crystal  system  method  ¹⁴N nuclear quadrupole coupling constant [MHz]  N↑ − N↓ in the atom's Voronoi cell [electrons]
GaN  (Li_Ga–Sc_Ga) defect complex, charge 0, spin 1, about Cs symmetry, nucleus: N with 3 Ga at 1.94 to 1.96 Å and 1 Li at 2.22 Å, with the most spin, mean of 2 alike  r²SCAN on HSE06 geometries  3.22  0.652
AlN  Sr_Al center, charge 0, spin 1/2, about Cs symmetry, nucleus: N with 4 Al at 1.85 to 1.90 Å, 2.73 Å from the atom with the most spin, mean of 2 alike  r²SCAN on HSE06 geometries  -0.14  0.056